Simulation summary

Sr2Au7Ga [P-4m2] | DFT-r2SCAN | plasma frequency: 4.46 eV | rms Fermi velocity: 6.82 ×10⁵ m/s | resistivity times mean free path: 17.8 ×10⁻¹⁶ Ω m² | lowest plasma frequency: 4.33 eV | highest plasma frequency: 4.71 eV | resistivity times mean free path along best axis: 16.0 ×10⁻¹⁶ Ω m²
Ga₇Ca₂Ge [#115] | DFT-r2SCAN | plasma frequency: 5.37 eV | rms Fermi velocity: 10.2 ×10⁵ m/s | resistivity times mean free path: 18.9 ×10⁻¹⁶ Ω m² | lowest plasma frequency: 2.12 eV | highest plasma frequency: 6.40 eV | resistivity times mean free path along best axis: 13.7 ×10⁻¹⁶ Ω m²
Au₅Ag₅Mg [#2] | DFT-r2SCAN | plasma frequency: 6.06 eV | rms Fermi velocity: 10.4 ×10⁵ m/s | resistivity times mean free path: 14.8 ×10⁻¹⁶ Ω m² | lowest plasma frequency: 5.39 eV | highest plasma frequency: 6.69 eV | resistivity times mean free path along best axis: 12.4 ×10⁻¹⁶ Ω m²
La₁₀Ge₃P₃ [#189] | DFT-r2SCAN | plasma frequency: 1.61 eV | rms Fermi velocity: 1.64 ×10⁵ m/s | resistivity times mean free path: 36.0 ×10⁻¹⁶ Ω m² | lowest plasma frequency: 1.54 eV | highest plasma frequency: 1.74 eV | resistivity times mean free path along best axis: 32.5 ×10⁻¹⁶ Ω m²
Cu₉PdNi₂ [#123] | DFT-r2SCAN | plasma frequency: 5.98 eV | rms Fermi velocity: 6.14 ×10⁵ m/s | resistivity times mean free path: 8.96 ×10⁻¹⁶ Ω m² | lowest plasma frequency: 5.98 eV | highest plasma frequency: 5.99 eV | resistivity times mean free path along best axis: 8.85 ×10⁻¹⁶ Ω m²
Ta₃HfB₄ [#25] | DFT-r2SCAN | plasma frequency: 3.88 eV | rms Fermi velocity: 5.70 ×10⁵ m/s | resistivity times mean free path: 19.9 ×10⁻¹⁶ Ω m² | lowest plasma frequency: 3.13 eV | highest plasma frequency: 4.73 eV | resistivity times mean free path along best axis: 14.2 ×10⁻¹⁶ Ω m²
MgAu2In [Pmmn] | DFT-r2SCAN | plasma frequency: 7.17 eV | rms Fermi velocity: 11.7 ×10⁵ m/s | resistivity times mean free path: 11.6 ×10⁻¹⁶ Ω m² | lowest plasma frequency: 6.92 eV | highest plasma frequency: 7.53 eV | resistivity times mean free path along best axis: 11.1 ×10⁻¹⁶ Ω m²
La21Fe8C12Bi7 [Fm-3m] | DFT-r2SCAN | plasma frequency: 0.76 eV | rms Fermi velocity: 1.08 ×10⁵ m/s | resistivity times mean free path: 99.3 ×10⁻¹⁶ Ω m²
full-Heusler SnHfNi₂ | DFT-r2SCAN | plasma frequency: 4.17 eV | rms Fermi velocity: 4.71 ×10⁵ m/s | resistivity times mean free path: 13.6 ×10⁻¹⁶ Ω m²
Ag₂Pt₅Fe [#139] | DFT-r2SCAN | plasma frequency: 4.39 eV | rms Fermi velocity: 4.99 ×10⁵ m/s | resistivity times mean free path: 16.0 ×10⁻¹⁶ Ω m² | lowest plasma frequency: 3.81 eV | highest plasma frequency: 4.65 eV | resistivity times mean free path along best axis: 14.6 ×10⁻¹⁶ Ω m²
SrAu2Ge2 [P4/nmm] | DFT-r2SCAN | plasma frequency: 4.90 eV | rms Fermi velocity: 7.40 ×10⁵ m/s | resistivity times mean free path: 15.9 ×10⁻¹⁶ Ω m² | lowest plasma frequency: 4.01 eV | highest plasma frequency: 5.29 eV | resistivity times mean free path along best axis: 13.4 ×10⁻¹⁶ Ω m²
ordered PdSn₀.₂₅Ge₀.₇₅ [#6] | DFT-r2SCAN | plasma frequency: 4.91 eV | rms Fermi velocity: 7.73 ×10⁵ m/s | resistivity times mean free path: 16.5 ×10⁻¹⁶ Ω m² | lowest plasma frequency: 4.35 eV | highest plasma frequency: 5.23 eV | resistivity times mean free path along best axis: 13.7 ×10⁻¹⁶ Ω m²